{"formula": "YGaF6", "sg": "#225", "case": "V_F^0, 32-atom supercell", "xc": "r2SCAN", "net spin magnetic moment per cell [μ_B]": 1, "largest single-site spin moment (m_max) [μ_B]": 0.158}
{"formula": "Co3Zn", "sg": "P-6m2", "case": "(11-20) surface, 3.8 Å film", "xc": "r2SCAN", "magnetic moment [μB/atom]": 1.4}
{"formula": "YRh2B2C", "sg": "#139", "case": "(100) surface plane, film 7.5 angstroms in thickness", "xc": "LDA", "remark": "doubtful: it includes the strain energy of another functional's geometry", "surface energy [J m⁻²]": 2.3}
{"formula": "Ta2CrB6", "sg": "P6/mmm", "case": "neutral Cr vacancy, 36-atom cell, from the pure elements", "xc": "PBEsol", "formation enthalpy [eV]": 0.5}
{"formula": "Ag3SbS2Se2", "sg": "#5", "case": "Te_S, 1 out of 8", "xc": "r2SCAN", "cell parameter a [Å]": 13.01, "b [Å]": 6.047, "c [Å]": 5.929, "mean dopant–neighbour distance over the 4 closest atoms [Å]": 2.784, "change in cell volume per atom [%]": 1.242}
{"formula": "Rh6Zn5B", "sg": "#71", "xc": "PET-OMat-S (machine-learned potential)", "enthalpy of formation [eV/atom]": -0.3}
{"formula": "VTaO4", "sg": "#14", "case": "(001) surface plane, film 10.0 angstroms in thickness", "xc": "HSE06", "ionization energy [eV]": 6.2}
{"formula": "Cu4CrFeSn2S8", "sg": "I-4m2", "xc": "PBEsol", "mean density of states in a window of roughly ±0.4 eV centred on E_F [states/eV per atom]": 0.409, "spin polarization near the Fermi level [%]": -0.17, "largest single-site spin moment (m_max) [μ_B]": 2.960, "ΔH_mix relative to Cu2FeSnS4 (P-42m) and Cu2CrSnS4 (P-42m) [meV per atom]": -1.463}
{"formula": "La6SiP2S3", "sg": "#12", "xc": "r2SCAN+SOC", "mean density of states in a window of roughly ±0.4 eV centred on E_F [states/eV per atom]": 0.326}
{"formula": "KTeOF3", "sg": "P21", "case": "V substituting for Te, 1 in 4", "xc": "PBEsol", "cell parameter a [Å]": 5.738, "b [Å]": 5.234, "c [Å]": 7.606, "mean dopant–neighbour distance over the 4 closest atoms [Å]": 1.812, "change in cell volume per atom [%]": 1.926}
{"formula": "Nb3Ir", "sg": "#223", "case": "Au_Nb, 1 out of 24", "xc": "r2SCAN+SOC", "mean density of states in a window of roughly ±0.4 eV centred on E_F [states/eV per atom]": 0.681}
{"formula": "TaWV2S8", "sg": "#187", "case": "S_V^0, 36-atom supercell", "xc": "HSE06+D3(BJ)", "mean density of states in a window of roughly ±0.4 eV centred on E_F [states/eV per atom]": 0.183, "spin polarization near the Fermi level [%]": 17.29, "net spin magnetic moment per cell [μ_B]": 5.012, "largest single-site spin moment (m_max) [μ_B]": 1.171}
{"formula": "CoPt2Ni3", "sg": "#8", "case": "(010) surface plane, film 6.6 angstroms in thickness", "xc": "r2SCAN", "remark": "doubtful", "spin polarization near the Fermi level [%]": -60.20}
{"formula": "La4MnOSe6", "sg": "#186", "case": "Hf_La (site 1 of 2), 1 out of 8", "xc": "HSE06", "remark": "doubtful", "computed electronic gap between occupied and empty levels [eV]": 0.128}
{"formula": "Au2Cu8Ge", "sg": "C2/m", "case": "(110) surface, 9.6 Å film", "xc": "HSE06", "computed energy gap [eV]": 0.0}
{"formula": "m-lanthanum orthovanadate", "case": "W_V, 1 out of 4", "xc": "PBEsol", "net spin magnetic moment per cell [μ_B]": 1, "largest single-site spin moment (m_max) [μ_B]": 0.459}
{"formula": "LuAl3C3", "sg": "P63/mmc", "case": "neutral Al vacancy (3-fold site), 56-atom cell, from the pure elements", "xc": "r2SCAN+D3(BJ)-ATM", "formation enthalpy [eV]": 5.6}
{"formula": "SrCaAg", "sg": "#12", "case": "(110) surface plane, film 16.1 angstroms in thickness", "xc": "HSE06", "E_vac − E_F [eV]": 2.5}
{"formula": "orthorhombic perovskite YGaO3", "case": "Sn_Ga, 1 out of 8", "xc": "r2SCAN", "cell parameter a [Å]": 5.614, "b [Å]": 7.639, "c [Å]": 5.296, "mean dopant–neighbour distance over the 6 closest atoms [Å]": 2.121, "change in cell volume per atom [%]": 3.465}
{"formula": "RbLiPbCl6", "sg": "#149", "case": "Cl_i^0, 27-atom supercell", "xc": "r2SCAN", "net spin magnetic moment per cell [μ_B]": 1, "largest single-site spin moment (m_max) [μ_B]": 0.208}
{"formula": "Co2PdNi2", "case": "(10-11) thin film, about 9 Å thick, orientation given in the ordered crystal's axes, with copper in place of the outermost palladium", "xc": "AM05", "E_vac − E_F [eV]": 4.3}
{"formula": "zinc tungsten oxide (ZnWO4)", "case": "(001) thin film, t_film ≈ 8 Å, surface ∥ parent {101}_tet", "xc": "GAM", "conduction band minimum below the vacuum level [eV]": 4.9}
{"formula": "Pd6Au2Ag", "sg": "#12", "case": "(001) surface plane, film 7.9 angstroms in thickness", "xc": "PBEsol", "mean density of states in a window of roughly ±0.2 eV centred on E_F [states/eV per atom]": 1.264}
{"formula": "CaSn2Br6", "sg": "C2/m", "case": "sheet, 2 layers", "xc": "HSE06", "ionization energy [eV]": 7.1}